First-principles data

[r2SCAN+rVV10] substrate-free SnO2 film (tetragonal rutile, P42/mnm) with (110) orientation and 6 layers of cations, 1 Ge (on Sn) per 43 Å² 2×1 cell, clean faces, dopants at the film centre (remark: not checked against measurements; the k-mesh can miss a band edge): ionization energy of the surface with the higher vacuum level = 7.82 eV, ionization energy (IE) on the side with the lower vacuum energy = 7.74 eV, electron affinity of the surface with the higher vacuum level = 6.49 eV, electron affinity Eea of the termination with the lower vacuum energy = 6.42 eV, calculated bandgap (counting any surface states) = 1.33 eV
[r2SCAN+rVV10] substrate-free GeO2 film (tetragonal rutile, P42/mnm) with (001) orientation and 10 layers of cations, 2×2 in-plane cell, uptake of 4 H2O per face per 78 Å² (remark: the same calculation in HSE06 missed its lab check; sensitive to the arrangement of H; the k-mesh can miss a band edge): IP (bulk VBM, average of both sides) = 6.37 eV
[one-shot HSE06 on r2SCAN+rVV10 orbitals and geometries] free-standing (111) slab of monoclinic (P21/c) Hf0.5Zr0.5O2 with 6 cation layers, Hf and Zr in alternate planes, bare, doped with 1 La for Hf and 1 interstitial H per 49 Å² cell, dopants in the middle layers (remark: not checked against measurements; the k-mesh can miss a band edge): ionization energy of the surface with the higher vacuum level = 7.87 eV, ionization energy (IE) on the side with the lower vacuum energy = 7.83 eV, electron affinity of the surface with the higher vacuum level = 2.49 eV, electron affinity Eea of the termination with the lower vacuum energy = 2.45 eV, calculated bandgap (counting any surface states) = 5.38 eV
[one-shot HSE06 on r2SCAN+rVV10 orbitals and geometries] Pca2_1 HfO2 (010) slab in vacuum (6 cation layers), polar axis c, 2×1 cell, bare, doped with 2 La for Hf and 1 O vacancy per 53 Å² cell, dopants in the outermost cation layer at the face with the higher vacuum level before doping (remark: not checked against measurements; includes a lasting rearrangement of the host; the k-mesh can miss a band edge): vacuum level minus VBM at the face whose vacuum level was higher before doping = 6.55 eV, E_vac − E_VBM at the face with the lower vacuum level before doping = 8.89 eV, EA of the face with the higher vacuum level before doping = 1.40 eV, electron affinity at the face with the lower vacuum level before doping = 3.74 eV, calculated bandgap (counting any surface states) = 5.15 eV
[one-shot HSE06 on r2SCAN+rVV10 orbitals and geometries] free-standing wurtzite (P6_3mc) ZnO(10-10) slab with 6 cation layers, 2×1 lateral cell (34 Å²), no adsorbates, 1 substitutional Mg at Zn sites, dopants in cation layer 1 from the surface (remark: not checked against measurements; the k-mesh can miss a band edge): ionisation energy at the face closer to the dopants = 6.99 eV, ionisation energy of the far face = 7.01 eV, χ (dopant-side surface) = 4.50 eV, electron affinity of the far surface = 4.51 eV, calculated bandgap (counting any surface states) = 2.50 eV
[one-shot HSE06 on r2SCAN+rVV10 orbitals and geometries] Pca2_1 Hf0.5Zr0.5O2 (101) slab in vacuum (8 cation layers), P ∥ c, alternating Hf/Zr planes, 3 NH3(ads)/37 Å² on each face (remark: not checked against measurements; it may have no barrier to the lower form; some molecules are loosely bound and turn easily; sensitive to the arrangement of H; only metastable; the k-mesh can miss a band edge): ionisation energy of the positively polarised face = 4.06 eV, ionization energy of the negative polar surface = 5.15 eV, EA (positive polar face) = 0.87 eV, E_vac − E_CBM at the negative polar face = 1.96 eV, calculated bandgap (counting any surface states) = 3.19 eV
[one-shot HSE06 on r2SCAN+rVV10 orbitals and geometries] a free-standing (100) film of 6 cation layers cut from rutile (P42/mnm) TiO2, 2×2 cell, with 1 × (O replaced by 2 Cl) on each face per 54 Å² cell (remark: this method missed its lab check; the k-mesh can miss a band edge): IP (bulk VBM, average of both sides) = 8.73 eV
[r2SCAN+rVV10] a free-standing (-111) film of 6 cation layers cut from monoclinic (P21/c) Hf0.5Zr0.5O2, Hf and Zr in alternate planes, bare, doped with 1 Ta for Hf and 1 N for O per 44 Å² cell, dopants in the second cation layer (remark: not checked against measurements; the k-mesh can miss a band edge): ionisation energy at the face closer to the dopants = 6.91 eV, ionisation energy of the far face = 6.83 eV, χ (dopant-side surface) = 3.01 eV, electron affinity of the far surface = 2.93 eV, calculated bandgap (counting any surface states) = 3.90 eV